DFT results

We ran vdW-DF-C09 on trigonal Si₃C in P3̄m1, #164 and found that its D(E) averaged from about 0.4 eV below to about 0.4 eV above EF is 0.210 states/eV per atom.